DFT results

[DFT-PBE] Al4As3Sb (Amm2): speed of sound (longitudinal, polycrystalline) = 5.411 km/s, transverse elastic wave velocity in the polycrystal = 3.107 km/s, Debye temperature from elastic constants = 350.7 K